First-principles data

Calculations on η-OZn$_3$Zr$_3$ with r²SCAN+rVV10 yield a mass per unit volume of 7.40 g/cm³, an energy relative to competing phases of 12 meV/atom, a cohesive energy (E$_{coh}$) of 4.79 eV per atom and a D(E$_F$) of 0.59 per eV per atom. Calculations on FeCo3B4 [Pm] with r²SCAN yield a heat of formation of -0.3 eV per atom.